Computed values

r2SCAN meta-GGA run on purple plague (AuAl2) [#225], Cd in solid solution, rich limits from the elemental reference phases or the onset of spontaneous vacancy formation, neglecting secondary compound phases (remark: this method missed its lab check) finished: equilibrium activation energy for diffusion by the Al vacancy mechanism, relative to its most stable site (Au-rich limit) = 2.17 eV, Q (V_Al mechanism, equilibrium, Al-rich, from the most stable site) = 2.98 eV
PBEsol on r2SCAN geometries run on rhodium aluminide (RhAl) [#221], Ta in solid solution, rich limits from the elemental reference phases or the onset of spontaneous vacancy formation, neglecting secondary compound phases (remark: the same calculation in r2SCAN missed its lab check; may not be converged with the cell's size; this route is in doubt) finished: equilibrium activation energy for diffusion by the Al vacancy mechanism, relative to its most stable site (Rh-rich limit) = 3.20 eV, Q (V_Al mechanism, equilibrium, Al-rich, from the most stable site) = 5.32 eV